Computed values

A (10-10) slab of LaGeSbO6 (No. 149) was studied in DFT (r2SCAN) (remark: may be polar), where its surface energy per unit area equals 1.40 J/m^2.
A (10-1) slab of MgHfZrN3 (No. 12) was studied in DFT (r2SCAN), where its surface energy per unit area equals 1.44 J/m^2.
A (100) slab of TlGeTe2 (No. 14) was studied in r2SCAN+rVV10, where its surface energy per unit area equals 0.25 J/m^2.
Within r2SCAN+rVV10, a (0001) slab of LiIrSe2 (No. 164) is found to have a surface energy per unit area of 0.61 J/m^2.
Within r2SCAN+rVV10, a (11-20) slab of ordered Sn0.5Ge0.5SbTe (No. 156) is found to have a surface energy per unit area of 0.54 J/m^2.
A (103) slab of KPbSb (No. 62) was studied in DFT (r2SCAN) (remark: may be polar), where its surface energy per unit area equals 0.26 J/m^2.
A (210) slab of TiAgIn (No. 216) was studied in DFT (r2SCAN), where its surface energy per unit area equals 1.01 J/m^2.
Within DFT (r2SCAN), a (100) slab of MgInGaSnN4 (No. 7) is found to have a surface energy per unit area of 1.73 J/m^2.
The (010) surface of Ca2Cu3Zn8Al6 (P-1) was studied in DFT (r2SCAN), where its surface energy per unit area equals 1.14 J/m^2.
A (110) slab of CdTe2 (No. 58) was studied in r2SCAN+rVV10, where its surface energy per unit area equals 0.38 J/m^2.
Within r2SCAN+rVV10, a (0001) slab of β-GaSe (No. 194) is found to have a surface energy per unit area of 0.13 J/m^2.
Within DFT (r2SCAN), a (101) slab of CsBaBi (No. 129) is found to have a surface energy per unit area of 0.25 J/m^2.
A (111) slab of MnBeB3 (No. 31) (no spin) was studied in DFT (r2SCAN), where its surface energy per unit area equals 2.76 J/m^2.
Within DFT (r2SCAN), a (0001) slab of Pt6AsTe3 (No. 160) is found to have a surface energy per unit area of 0.12 J/m^2.
The (20-21) surface of ZrNi2Be3 (P6/mmm) was studied in r2SCAN+rVV10, where its surface energy per unit area equals 2.76 J/m^2.
A (201) slab of alpha-GeSe was studied in r2SCAN+D4, where its surface energy per unit area equals 0.31 J/m^2.
Within DFT (r2SCAN), a (100) slab of Fe5Co3 (No. 229) is found to have a surface energy per unit area of 2.92 J/m^2.
The (012) surface of Tl2MgNiGaAl9F36 (P-1) was studied in DFT (r2SCAN) (remark: perhaps lowered by a distortion), where its surface energy per unit area equals 0.83 J/m^2.
A (331) slab of Li2InSb (No. 225) was studied in r2SCAN+rVV10 (remark: perhaps lowered by a distortion), where its surface energy per unit area equals 0.46 J/m^2.
A (211) slab of Cu4Si (No. 198) was studied in DFT (r2SCAN), where its surface energy per unit area equals 1.55 J/m^2.
A (010) slab of Sr4Sb2Se (No. 9) was studied in r2SCAN+rVV10, where its surface energy per unit area equals 0.84 J/m^2.
Within r2SCAN+rVV10, the (112) surface of SiSe2 (I-42d) is found to have a surface energy per unit area of 0.72 J/m^2.
Within r2SCAN+rVV10, a (001) slab of CsIn2SbAs (No. 62) is found to have a surface energy per unit area of 0.38 J/m^2.
Within DFT (r2SCAN), a (21-30) slab of LuScO3 (No. 185) is found to have a surface energy per unit area of 1.33 J/m^2.
A (001) slab of NiIr3Ge4 (No. 6) (no spin) was studied in DFT (r2SCAN), where its surface energy per unit area equals 1.69 J/m^2.
A (11-20) slab of Pb2ScSbO6 (No. 146) was studied in DFT (r2SCAN), where its surface energy per unit area equals 0.99 J/m^2.
Within DFT (PBEsol), a (150) slab of ScHf2N3 (No. 71) is found to have a surface energy per unit area of 2.07 J/m^2.
A (010) slab of Ag2CdTiS4 (No. 31) was studied in r2SCAN+rVV10, where its surface energy per unit area equals 0.32 J/m^2.
Within r2SCAN+D4, a (30-31) slab of Ti3Se4 (No. 176) is found to have a surface energy per unit area of 0.72 J/m^2.
A (201) slab of ordered MgSe0.5S0.5 (No. 115) was studied in DFT (r2SCAN), where its surface energy per unit area equals 0.76 J/m^2.
A (100) slab of Cs2TlAs7 (No. 19) was studied in r2SCAN+rVV10, where its surface energy per unit area equals 0.23 J/m^2.
Within r2SCAN+rVV10, a (20-21) slab of ZrTaAsS (No. 156) is found to have a surface energy per unit area of 2.10 J/m^2.